Simulation summary

[r2SCAN] Al3Ti in I4/mmm, diffusion of interstitial iodine, at rest I takes a site of Al and pushes that atom out (remark: not checked against measurements; the lowest interstitial has a host atom off its site, which may take a high barrier to reach; a lower, broken-up form of the interstitial isn't counted; the small cell strains the saddle, raising its energy; a lower path may have been missed; reaching this path from the most stable site may cost more): migration barrier for diffusion in three dimensions (without zero-point energy) = 2.39 eV, migration barrier for diffusion in three dimensions (with zero-point energy) = 2.39 eV
[RPBE on r2SCAN geometries] Zr atom inserted into amorphous Ni55W45, relaxed from the largest voids, mean over sites (remark: the same calculation in r2SCAN missed its lab check; a learned potential made the glass; other atoms move most in some hops; single hops understate the barrier to diffusion): barrier of the easiest single hop = 2.57 eV
[scalar-relativistic ωB97M-V] Ta + Hg system (two neutral atoms in free space), lowest electronic state found, head-on collision, by centre-of-mass energy (remark: not checked against measurements; lacks spin-orbit coupling, which matters here): distance of closest approach (at 1 eV) = 2.349 Å, distance of closest approach (at 3 eV) = 2.129 Å, distance of closest approach (at 10 eV) = 1.842 Å, distance of closest approach (at 30 eV) = 1.559 Å, distance of closest approach (at 100 eV) = 1.262 Å
[r2SCAN] am-Ga2O3, Ga atom (bonded to 5 O; 3.13 Å from the defect) at an O vacancy holding two H (charge +2; as one H on metal and a hydroxyl; the missing O was bonded to 3 Ga; nearest metals Ga at 1.8 Å, Ga at 1.8 Å, Ga at 2.3 Å, Ga at 2.9 Å and Ga at 3.3 Å) (remark: such values missed their lab check; a learned potential made the glass): quadrupole coupling C_Q of ⁷¹Ga = -17.9 MHz, field-gradient asymmetry η = 0.42
[HSE06 (partly with r2SCAN force constants) + T-matrix and Boltzmann transport] beta-Si3N4 in P63/m, Se on N's site, 2c (on the threefold axis) N site, charge -1, no free-carrier scattering, averaged over directions (remark: the same calculation in r2SCAN missed its lab check on dopants that give free carriers; the defect's scattering is probably a little low; may not be converged in the phonon mesh; this method makes the pure crystal's conductivity far too high): lattice thermal conductivity at 300 K (1e17 defects/cm³) = 203 W/(m K), lattice thermal conductivity at 300 K (1e18 defects/cm³) = 196 W/(m K), lattice thermal conductivity at 300 K (1e19 defects/cm³) = 154 W/(m K), lattice thermal conductivity at 300 K (1e20 defects/cm³) = 73.6 W/(m K)
[r2SCAN] non-crystalline In–Ga–Zn oxide with [In]:[Ga]:[Zn] = 3:2:1, O atom (bonded to 4 In; 3.36 Å from the defect) at an O vacancy holding one H (charge -1; as H on metal; the missing O was bonded to 3 In; nearest metals In at 1.9 Å, In at 2.0 Å, In at 2.4 Å, In at 3.0 Å and Ga at 3.5 Å) (remark: not checked against measurements; a learned potential made the glass; metals trap two of the electrons, and in HSE06 such forms are almost never as stable as charge +1; without the cell's charged background, about 0.2 eV higher per unit of positive charge; with the core hole its sign may differ): initial-state O 1s binding-energy shift (relative to its element's mean in the defect-free film) = -0.10 eV, initial-state O 1s binding-energy shift (relative to the same atom without the defect) = -0.12 eV
[r2SCAN] a-GaZnO (Ga:Zn = 1:1), Ga atom (bonded to 4 O; 3.85 Å from the defect) at interstitial H (charge -1; as a hydroxyl; nearest metals Zn at 2.2 Å, Ga at 2.5 Å, Zn at 2.5 Å, Zn at 2.7 Å and Ga at 3.0 Å) (remark: such values missed their lab check; a learned potential made the glass; metals trap two of the electrons): quadrupole coupling C_Q of ⁷¹Ga = -14.1 MHz, field-gradient asymmetry η = 0.83
[rev-vdW-DF2//r2SCAN+rVV10] bixbyite In2O3(111) with a bridging hydroxyl coverage of 3.4 OH/nm², reaction OH* + phenol → OPh* + H2O (surface group's replacement), 1.78 nm² cell (remark: not checked against measurements; no saddle was found; the barrier from the intact adsorbed state is unknown; the product isn't quite the equation's): overall barrier (largest rise from any state to a later one, desorption included) = 1.01 eV
[PBEsol ΔSCF on r2SCAN+rVV10 geometries] bare bixbyite Y2O3(111), O atom (in C5H7O2; bonded to C, and to 2 Y of the surface) of reacted acetylacetone (enol) (split into C5H7O2 (on Y) and H (on O)), coverage 0.52 per nm² (remark: its lab check passed, but had no case like this; other products may be lower): core-level O 1s binding energy (from the vacuum level of the adsorbate-free surface, calibrated to one measured line) = 536.64 eV, core-level O 1s binding-energy shift (relative to the substrate's own line) = 2.60 eV
[r2SCAN+rVV10 on rev-vdW-DF2 geometries] bare WC(0001), ending in W, ordered monolayer of the phosphonic acid C18H39O3P (R-PO(OH)2 → RPO3H* + ½ H2, R = octadecyl), 3.9 molecules per nm², 2 per cell (remark: this kind of calculation missed its lab check; such changes were mostly too negative): change in work function on coating = -2.97 eV
[r2SCAN-D4//ωB97X-D3(BJ)] the gas-phase protolysis Ti(CH3)Cl3 + N2H4 → Ti(NH2NH)(CH3)Cl2 + HCl (remark: the same calculation in ωB97M-V missed its lab check on activation energies; the saddle lies below the separated products): activation enthalpy at 298 K (from separated reactants, singlet path) = -11.2 kJ/mol
[r2SCAN+rVV10] single Sn adatom at a close-packed step on the Ni(100) surface (remark: this method missed its lab check on barriers): hopping barrier on the upper terrace = 0.536 eV, hopping barrier along the step's foot = 0.385 eV, barrier for descending the step by a hop, from its upper edge = 0.955 eV, Ehrlich-Schwoebel barrier by a hop (descent saddle less terrace saddle) = 0.592 eV, barrier for descending the step by exchange, from its upper edge = 0.944 eV, Ehrlich-Schwoebel barrier by exchange (descent saddle less terrace saddle) = 0.581 eV
[HSE06] wurtzite AlN in P63mc, pair made of zinc substituting for aluminum and carbon substituting for nitrogen, charge -1, spin 1/2, about C3v symmetry, nucleus: N with 3 Al at 1.85 to 1.86 Å and 1 Zn at 2.00 Å, 3.3 Å from the atom with the most spin, mean of 3 alike: principal ¹⁴N hyperfine value (smallest in size) = 2.41 MHz, principal ¹⁴N hyperfine value (middle in size) = 2.43 MHz, principal ¹⁴N hyperfine value (largest in size) = 9.32 MHz, core-polarization part of the isotropic ¹⁴N hyperfine coupling = -2.13 MHz
[r2SCAN+rVV10] polar orthorhombic ZrO2 (space group Pca2_1) with 6.25% of the cations replaced by La and 3.12% by W, stress-free, one quasi-random Zr29La2WO64 cell, uniform polarization reversal with the polar and spacer layers swapping roles: volume per cation site (at the transition state) = 34.74 Å³, calculated band gap (at the transition state) = 3.1 eV
[HSE06 on r2SCAN geometries] non-crystalline In–Ga–Zn oxide with [In]:[Ga]:[Zn] = 1:2:1, In atom (with a share of the trapped electrons; neighbours O at 2.11, 2.11 and 2.24 Å; nearest metal In at 2.91 Å; 3.6 Å from the defect) at an O vacancy holding one H (charge -1; as H on metal; the missing O was bonded to 1 In and 2 Ga; nearest metals Ga at 1.9 Å, Ga at 1.9 Å, Zn at 3.0 Å, Ga at 3.1 Å and Ga at 3.2 Å) (remark: such values missed their lab check, which had only other elements; a learned potential made the glass; it may ionize in a larger cell; metals trap two of the electrons, and in HSE06 such forms are almost never as stable as charge +1; includes a lasting rearrangement of the glass): quadrupole coupling C_Q of ¹¹⁵In = -348 MHz, field-gradient asymmetry η = 0.75
[LDA on r2SCAN+rVV10 geometries] slab model of the orthorhombic Pca21 ZrO2 (010) surface (free-standing, 6 cation layers), polar axis c, with 4 H2O taken up on each face per 27 Å² cell (remark: not checked against measurements; some molecules are loosely bound and turn easily; sensitive to the arrangement of H): magnitude of the difference between its faces' vacuum levels = 0.02 eV
[PBEsol on r2SCAN geometries] TiB2 in P6/mmm, Au on B's site (remark: not checked against measurements; may not be converged with the cell's size): solution energy (against bulk Au and bulk B) = 6.84 eV
[r2SCAN+rVV10] HF-modified α-Al2O3(1-102) (8.2 molecules/nm² adsorbed on the bare surface), 1.22 nm² cell (remark: from a provisional projection): mean ICOHP of the intact back bonds to Al before the modification (surface O bonded to 1 H of the added atoms) = -5.51 eV, mean ICOHP of the intact back bonds to Al after the modification (surface O bonded to 1 H of the added atoms) = -4.12 eV
[RPBE] a 3-atom Re cluster on bare RuAl(110), lowest form found, unreacted with the surface (remark: the same calculation in r2SCAN+rVV10 missed its lab check): binding energy per atom against isolated adatoms (positive if bound) = 0.47 eV, energy to detach one atom as an isolated adatom = 0.54 eV, energy per atom relative to the bulk metal = 1.71 eV, binding energy per atom against free atoms (positive if bound) = 5.34 eV
[binary-encounter-Bethe (BEB) theory on G0W0 levels//ωB97X-D3(BJ)] gaseous TeBr2, name: tellurium dibromide (remark: not checked against measurements): electron energy at the peak of the ionization cross section = 56 eV
[r2SCAN+rVV10] isolated Nb atom on free-standing monolayer h-BN with a 55-77 Stone-Wales defect, at the transition state for passing through (remark: the atom heals the defect): height above the sheet's mid-plane = 1.93 Å, Bader charge of Nb = 0.49 e, Hirshfeld moment of Nb = 2.67 μB, net spin moment = 3 μB, shortest Nb-N distance = 2.26 Å, shortest Nb-B distance = 2.31 Å
[HSE06 on r2SCAN geometries] a-GaZnO (Ga:Zn = 5:1), O atom (bonded to 3 Ga; 2.89 Å from the defect) at interstitial H (charge +1; as a hydroxyl; nearest metals Ga at 2.3 Å, Ga at 2.4 Å, Ga at 2.7 Å, Ga at 2.9 Å and Ga at 3.0 Å) (remark: such values missed their lab check; a learned potential made the glass): quadrupole coupling C_Q of ¹⁷O = 5.12 MHz
[RPBE//rev-vdW-DF2] N2O(ads) → N2(ads) + O(ads) on acetylacetonate-covered Rh(111) (1.9 ligands/nm²), 1.57 nm² cell, acac: acetylacetonate: reverse activation barrier from the separately adsorbed products = 2.63 eV, energy of the transition state relative to the gas-phase reactant = 0.52 eV
[RPBE//r2SCAN+rVV10] otherwise hydrogen-terminated Si(110) surface, reaction F* + H* → HF(g) (recombinative desorption) at two top atoms that face each other across a trough (Si-F and Ge-H), 1.25 nm² cell (remark: not checked against measurements): reaction energy (to the separated products) = 2.58 eV, reaction energy (to the adsorbed products, before desorption) = 2.57 eV, desorption energy of the gaseous product = 0.01 eV
[r2SCAN-D4/SMD//B3LYP-D4] the aqueous cleavage of the Ge-Ge bond of GeH-Ge at a corner of a ten-atom cage cut from germanium and capped with H, as on a (111) face (a cluster model of germanium) by OH⁻, 3 further explicit waters, etchant at 1 mol/L, direct path with no adduct (remark: this method missed its lab check; ωB97M-V's barriers for Ge and SiGe are far above those from measured etch rates): Gibbs energy barrier at 25 °C (largest rise from the reactants or any minimum reached first) = 107.5 kJ/mol, log10 of the Eyring rate per bond in s⁻¹ (25 °C, 1 mol/L of etchant) = -6.0
[transition-state theory on HSE06-D3(BJ)//r2SCAN+rVV10] α-cristobalite SiO2(101) with 4.9 NH2 per nm², etch step (*O)3Si(NH2) + HF(g) + H2O(g) → (*O)2SiF(NH2) + *OH + H2O(g) (HF breaking the Si-O back bond, with H2O as the proton's relay), 1.63 nm² cell (remark: r2SCAN+rVV10 missed its lab check on barriers; a lower path may exist; the products lie above the transition state; the surface is metastable, as it has a lower form): log10 of the rate constant of crossing the barrier in s⁻¹ (from the adsorbed state, 25 °C) = -13.8, log10 of the rate constant of crossing the barrier in s⁻¹ (from the adsorbed state, 250 °C) = -2.9, log10 of the rate constant of crossing the barrier in s⁻¹ (from the adsorbed state, 600 °C) = 2.9
[PBEsol] charge-compensated Nd-doped tetragonal HfO2 (P42/nmc) with Nd on 6.25% of cation sites and vacancies on 1.56% of O sites, clamped to the polar phase's (111) plane at -2% biaxial strain, in its own lowest orientation, one quasi-random Hf30Nd2O63 cell (remark: the same calculation in r2SCAN+rVV10 missed its lab check; the tetragonal cell is distorted, and is tetragonal only on average): energy relative to the polar Pca21 film = 7.7 meV per formula unit
[r2SCAN] excess oxygen atom in a-Ta50Si20N30, in one cell, at the most stable site, with nearby atoms Ta 2.06, Ta 2.16, Ta 2.16, Ta 2.17 Å away, without zero-point energy (remark: not checked against measurements; a most stable site has a host atom moved to another place, and a lower one may have been missed; a learned potential made the glass): solution energy at the most stable site (per atom, from triplet O2 gas) = -3.87 eV
[rev-vdW-DF2 on r2SCAN+rVV10 geometries] 1H-WSe2 monolayer (free-standing) with two nearest-possible Se vacancies on opposite faces, plus one H atom (remark: r2SCAN+rVV10 missed the one such barrier measured; only between two bound sites, not for getting free; partly strain, at r2SCAN+rVV10's lattice constant): barrier to pass through the sheet from where it lands = 0.50 eV
[r2SCAN] 4H-CSi in P63mc, pair made of interstitial fluorine and magnesium substituting for silicon, 4H polytype, charge -1, C1 but nearly Cs symmetry, local vibrational mode: the 4th highest of 6 found about its light atoms, mostly of atoms other than the defect's F and Mg (remark: the structure changed as it relaxed; further local modes may be missing; may lie within the host's longitudinal optical band): share of the mode's kinetic energy (on a C 2.08 Å from the defect's Mg) = 0.32, share of the mode's kinetic energy (on a C 2.03 Å from the defect's Mg, the higher in share of 2 such) = 0.18, share of the mode's kinetic energy (on a C 2.03 Å from the defect's Mg, the lower in share of 2 such) = 0.11
[PBEsol] Al in Fm-3m, Mo randomly substituted for Al, 12.0 per 100 lattice sites: density of states at the Fermi level = 0.44 states/(eV atom)
[r2SCAN+rVV10] methyl-terminated OSG (SiCOH) with Me/Si = 1.0 (Si22C22O33H66 cell), reaction Si-O + CH3OH → Si-OCH3 + H-O of one molecule with one Si-O bond, at one 1.63 Å bond picked for a low transition state, with the attacked Si bonded to 3 O and 1 C, and the leaving O to 2 Si at an angle of 132° to the bond (remark: this method missed its lab check on reaction energies; the glass is a bond-switching model): free energy of reaction (each gas at 1 bar, 25 °C) = 0.62 eV, free energy of reaction (each gas at 1 bar, 400 °C) = 1.27 eV, free energy of reaction (each gas at 1 bar, 900 °C) = 2.09 eV